First-principles data

With r2SCAN+rVV10, we obtain for Ruddlesden-Popper-type Sr$_5$Ti$_4$O$_{13}$ ((001) film clamped to the lattice of SrRuO3, space group Ccc2) (remark: not checked against measurements; its symmetry isn't settled) a strain energy relative to the stress-free cell of 10.5 meV per formula unit, a mean in-plane stress (positive if tensile) of 1.3 GPa and an imposed biaxial strain (positive if tensile) of 0.43 %.

Calculations on TiO$_2$:Al (rutile, 2 Al_Ti + 1 V_O in 8 f.u.) (most stable configuration found, (110)-oriented film, -2% in-plane biaxial strain, Cm symmetry) with PBEsol (remark: not checked against measurements) yield a strain energy relative to the stress-free cell of 38.8 meV per formula unit and a mean in-plane stress (positive if tensile) of -10.4 GPa.

With LDA, we obtain for LaScO$_3$ crystallized in a perovskite lattice (film orientation: (110), biaxial strain: 0%, SG: P$\bar{1}$) (remark: not checked against measurements) a strain energy relative to the stress-free cell of 3.4 meV per formula unit and a mean in-plane stress (positive if tensile) of -0.1 GPa.

With LDA, we obtain for TiO$_2$ in the rutile structure (epitaxial (111) film with 25% of the strain needed to match MoO$_2$, C2/c symmetry) (remark: not checked against measurements) a strain energy relative to the stress-free cell of 8.2 meV per formula unit, a mean in-plane stress (positive if tensile) of 3.2 GPa, a strain imposed on the film's plane through the basal lattice constant (positive if tensile) of 1.44 % and a strain imposed on the film's plane through lattice constant c (positive if tensile) of -1.38 %.

With PBEsol, we obtain for anatase TiO2 ((112) film at 0% biaxial strain, space group I41/amd) (remark: not checked against measurements) a strain energy relative to the stress-free cell of 0.0 meV per formula unit and a mean in-plane stress (positive if tensile) of 0.0 GPa.

With r2SCAN+rVV10, we obtain for rock-salt MgO with 2 Be for Mg in 16 formula units (one quasi-random cell, (001) film at -1% biaxial strain, space group P1) (remark: not checked against measurements) a strain energy relative to the stress-free cell of 3.4 meV per formula unit and a mean in-plane stress (positive if tensile) of -3.0 GPa.

Calculations on perovskite BaSnO3 ((001) film at +3% biaxial strain, space group Fmmm) with r2SCAN+rVV10 (remark: not checked against measurements; its symmetry isn't settled) yield a strain energy relative to the stress-free cell of 120.0 meV per formula unit and a mean in-plane stress (positive if tensile) of 8.6 GPa.

With LDA, we obtain for Ruddlesden-Popper Sr3Ti2O7 ((001) film at +1% biaxial strain, space group I4/mmm) (remark: not checked against measurements; its symmetry isn't settled) a strain energy relative to the stress-free cell of 31.0 meV per formula unit and a mean in-plane stress (positive if tensile) of 3.2 GPa.

Calculations on Ruddlesden-Popper-type Sr$_2$TiO$_4$ (film orientation: (001), biaxial strain: +2%, SG: I4/mmm) with r2SCAN+rVV10 (remark: not checked against measurements) yield a strain energy relative to the stress-free cell of 63.3 meV per formula unit and a mean in-plane stress (positive if tensile) of 5.1 GPa.

With r2SCAN+rVV10, we obtain for Zr-doped SrTiO$_3$ perovskite (1 Zr replacing Ti per 4 f.u.) ((001)-oriented film under +2% biaxial strain, space group P1) (remark: not checked against measurements; for one orientation of the dopants) a strain energy relative to the stress-free cell of 48.8 meV per formula unit and a mean in-plane stress (positive if tensile) of 4.6 GPa.

With r2SCAN+rVV10, we obtain for Ruddlesden-Popper-type Sr$_4$Ti$_3$O$_{10}$ ((001) film clamped to the lattice of SrVO3, space group Cmce) (remark: not checked against measurements) a strain energy relative to the stress-free cell of 160.8 meV per formula unit, a mean in-plane stress (positive if tensile) of -6.4 GPa and an imposed biaxial strain (positive if tensile) of -1.93 %.

Calculations on perovskite SrHfO3 ((110) film at +2% biaxial strain, space group Pnma) with PBEsol (remark: not checked against measurements) yield a strain energy relative to the stress-free cell of 42.5 meV per formula unit and a mean in-plane stress (positive if tensile) of 5.2 GPa.

Calculations on NaTaO$_3$ crystallized in a perovskite lattice ((001)-oriented film under -1% biaxial strain, Pnma phase) with r2SCAN+rVV10 (remark: not checked against measurements) yield a strain energy relative to the stress-free cell of 14.1 meV per formula unit and a mean in-plane stress (positive if tensile) of -3.3 GPa.

Calculations on a rock-salt MgO supercell with 4 of its 16 Mg atoms replaced by Be (model: one quasi-random cell, film orientation: (111), biaxial strain: 0%, space group: P1) with LDA (remark: not checked against measurements; for one orientation of the dopants) yield a strain energy relative to the stress-free cell of 0.0 meV per formula unit and a mean in-plane stress (positive if tensile) of 0.0 GPa.

With r2SCAN+rVV10, we obtain for TiO$_2$ in the rutile structure ((100) film clamped to the lattice of SnO2, space group Pnn2) (remark: not checked against measurements) a strain energy relative to the stress-free cell of 235.5 meV per formula unit, a mean in-plane stress (positive if tensile) of 14.4 GPa, a strain imposed on the film's plane through the basal lattice constant (positive if tensile) of 3.56 % and a strain imposed on the film's plane through lattice constant c (positive if tensile) of 8.48 %.

With PBEsol, we obtain for TiO$_2$:Mg (rutile, 1 Mg_Ti + 1 V_O in 8 f.u.) (lowest-energy arrangement considered, (110) film with in-plane lattice parameters fixed to those of MoO$_2$, SG P1) (remark: not checked against measurements; for one orientation of the dopants) a strain energy relative to the stress-free cell of 181.0 meV per formula unit, a mean in-plane stress (positive if tensile) of -6.3 GPa, a strain imposed on the film's plane through the basal lattice constant (positive if tensile) of 5.12 % and a strain imposed on the film's plane through lattice constant c (positive if tensile) of -6.73 %.

With r2SCAN+rVV10, we obtain for Ba-doped SrTiO$_3$ perovskite (1 Ba replacing Sr per 4 f.u.) (film orientation: (001), biaxial strain: 0%, SG: Pm) (remark: not checked against measurements; for one orientation of the dopants) a strain energy relative to the stress-free cell of 0.0 meV per formula unit and a mean in-plane stress (positive if tensile) of -0.1 GPa.

Calculations on rutile TiO2 ((100) film strained 25% of the way to the lattice of IrO2, space group P42/mnm) with LDA (remark: not checked against measurements) yield a strain energy relative to the stress-free cell of 13.2 meV per formula unit, a mean in-plane stress (positive if tensile) of 3.7 GPa, a strain imposed on the film's plane through the basal lattice constant (positive if tensile) of -0.61 % and a strain imposed on the film's plane through lattice constant c (positive if tensile) of 1.89 %.

With PBEsol, we obtain for Ba-doped SrTiO$_3$ perovskite (3 Ba replacing Sr per 4 f.u.) (lowest arrangement found, (001) film clamped to the lattice of LaNiO3, space group P4mm) (remark: not checked against measurements; for one orientation of the dopants) a strain energy relative to the stress-free cell of 165.7 meV per formula unit, a mean in-plane stress (positive if tensile) of -9.7 GPa and an imposed biaxial strain (positive if tensile) of -4.29 %.

Calculations on TiO$_2$:Al (rutile, 2 Al_Ti + 1 V_O in 16 f.u.) (lowest arrangement found, (110) film strained 50% of the way to the lattice of MoO2, space group Cm) with PBEsol (remark: not checked against measurements; the rutile cell can't hold a distortion that may lower it; for one orientation of the dopants) yield a strain energy relative to the stress-free cell of 41.0 meV per formula unit, a mean in-plane stress (positive if tensile) of -0.3 GPa, a strain imposed on the film's plane through the basal lattice constant (positive if tensile) of 2.90 % and a strain imposed on the film's plane through lattice constant c (positive if tensile) of -2.72 %.

With r2SCAN+rVV10, we obtain for KNbO$_3$ crystallized in a perovskite lattice ((001) film at +2% biaxial strain, space group Amm2) (remark: not checked against measurements) a strain energy relative to the stress-free cell of 19.1 meV per formula unit and a mean in-plane stress (positive if tensile) of 2.8 GPa.

With PBEsol, we obtain for Ruddlesden-Popper-type Ba$_2$ZrO$_4$ (film orientation: (001), biaxial strain: +2%, SG: P42/ncm) (remark: not checked against measurements) a strain energy relative to the stress-free cell of 57.9 meV per formula unit and a mean in-plane stress (positive if tensile) of 3.8 GPa.

Calculations on Ba-doped SrTiO$_3$ perovskite (4 Ba replacing Sr per 8 f.u.) (one quasi-random cell, (001) film clamped to the lattice of SrMoO3, space group Cc) with LDA (remark: not checked against measurements; for one orientation of the dopants) yield a strain energy relative to the stress-free cell of 1.7 meV per formula unit, a mean in-plane stress (positive if tensile) of 1.1 GPa and an imposed biaxial strain (positive if tensile) of 0.46 %.

With r2SCAN+rVV10, we obtain for a rutile TiO$_2$ supercell (8 formula units) with 1 Ge substituting for Ti (film orientation: (001), biaxial strain: -2%, SG: C2/m) (remark: not checked against measurements) a strain energy relative to the stress-free cell of 30.1 meV per formula unit and a mean in-plane stress (positive if tensile) of -8.3 GPa.

Calculations on perovskite BaTiO3 ((110) film clamped to the lattice of SrRuO3, space group Amm2) with PBEsol (remark: not checked against measurements) yield a strain energy relative to the stress-free cell of 57.9 meV per formula unit, a mean in-plane stress (positive if tensile) of -7.4 GPa and an imposed biaxial strain (positive if tensile) of -2.26 %.

Calculations on perovskite SrTiO3 with 4 Ca for Sr in 8 formula units (one quasi-random cell, (001) film at +3% biaxial strain, space group Pm) with PBEsol (remark: not checked against measurements; the perovskite cell's tilts and polarity may come from its cation order; for one orientation of the dopants) yield a strain energy relative to the stress-free cell of 53.4 meV per formula unit.

With r2SCAN+rVV10, we obtain for a rutile TiO$_2$ supercell (8 formula units) with 1 Zr substituting for Ti (film orientation: (001), biaxial strain: 0%, SG: C2/m) (remark: not checked against measurements) a strain energy relative to the stress-free cell of 0.0 meV per formula unit and a mean in-plane stress (positive if tensile) of 0.0 GPa.

Calculations on Ruddlesden-Popper Sr2TiO4 ((001) film clamped to the lattice of SrVO3, space group I4/mmm) with LDA (remark: not checked against measurements) yield a strain energy relative to the stress-free cell of 42.0 meV per formula unit, a mean in-plane stress (positive if tensile) of -5.1 GPa and an imposed biaxial strain (positive if tensile) of -1.52 %.

With PBEsol, we obtain for Zr-doped SrTiO$_3$ perovskite (1 Zr replacing Ti per 4 f.u.) ((111) film coherently strained to SrRuO$_3$, space group P1) (remark: not checked against measurements; for one orientation of the dopants) a strain energy relative to the stress-free cell of 16.6 meV per formula unit, a mean in-plane stress (positive if tensile) of -3.6 GPa and an imposed biaxial strain (positive if tensile) of -1.20 %.

Calculations on SrTiO$_3$ crystallized in a perovskite lattice (pseudomorphic (110) film on SrNbO$_3$, Cc symmetry) with PBEsol (remark: not checked against measurements) yield a strain energy relative to the stress-free cell of 89.1 meV per formula unit, a mean in-plane stress (positive if tensile) of 7.5 GPa and an imposed biaxial strain (positive if tensile) of 2.99 %.

With r2SCAN+rVV10, we obtain for the rock-salt phase of MgO ((001) film coherently strained to NbN, space group I4/mmm) (remark: not checked against measurements) a strain energy relative to the stress-free cell of 93.3 meV per formula unit, a mean in-plane stress (positive if tensile) of 13.7 GPa and an imposed biaxial strain (positive if tensile) of 5.20 %.

With PBEsol, we obtain for SrSnO$_3$ crystallized in a perovskite lattice (film orientation: (001), biaxial strain: -1%, SG: P21/m) (remark: not checked against measurements) a strain energy relative to the stress-free cell of 10.8 meV per formula unit and a mean in-plane stress (positive if tensile) of -2.7 GPa.